Calculated properties

r²SCAN+rVV10, against HSE06's band edges predicts that Si on the P site in IrSbPS4Br3 (P-1, No. 2) has a donor ionization energy of 1.74 eV, an acceptor level position above E_v of 0.86 eV, an energy separation between the deepest defect level and the nearest band edge of 0.86 eV, an acceptor-related photoluminescence band maximum ħω_max of 1.33 eV and a defect capture barrier E_b (classical) of 1.17 eV. r²SCAN+rVV10 predicts that Pd3Cu2Au4Sn (11-23) (R-3m, No. 166) has an electron work function of 4.88 eV.